{"formula": "GaN", "sg": "P6_3mc, #186", "case": "cleavage fracture along a (10-10) sheet of H_i defects, WZ phase, H coverage of the plane 12.09 nm⁻² = 2 per 1×1 surface cell, cell charge q = 0, interlayer distance at the cut 1.84 Å, both surfaces Ga–N terminated", "xc": "r2SCAN meta-GGA", "remark": "the guests' form in the crystal is probably only metastable; on a k-mesh that may miss the band edges", "calculated band gap (at a rigid opening of 2.2 Å) [eV]": 0.00}
{"formula": "Ga2O3", "sg": "R-3c, #167", "case": "corundum prototype, [2-1-10] tensile test, uniaxial stress state", "xc": "r2SCAN meta-GGA", "remark": "on a k-mesh that may miss the band edges; past the first instability in r2SCAN", "calculated band gap (at 11.6% tensile strain) [eV]": 2.40, "calculated band gap (at 12.1% tensile strain) [eV]": 2.36, "calculated band gap (at 12.5% tensile strain) [eV]": 2.31, "calculated band gap (at 13.1% tensile strain) [eV]": 2.26, "calculated band gap (at 13.8% tensile strain) [eV]": 2.20, "calculated band gap (at 15% tensile strain) [eV]": 2.13}
{"formula": "GaP", "sg": "F-43m, #216", "case": "under (111)[1-10] shear, all other stress components relaxed", "xc": "r2SCAN meta-GGA", "remark": "on a k-mesh that may miss the band edges", "calculated band gap (at 0% shear strain) [eV]": 1.85, "calculated band gap (at 1.4% shear strain) [eV]": 1.75, "calculated band gap (at 3.5% shear strain) [eV]": 1.57, "calculated band gap (at 7% shear strain) [eV]": 1.27, "calculated band gap (at 10.5% shear strain) [eV]": 0.95, "calculated band gap (at 14% shear strain) [eV]": 0.63}